crystal & space group & method & density of states within about 0.2 eV of the Fermi energy [states/eV per atom] \\
\hline
Cu₆RhAl & P6̄m2 & LDA (VWN) & 0.368 \\
yttrium dialuminide & Fd3̄m & LAK & 0.535 \\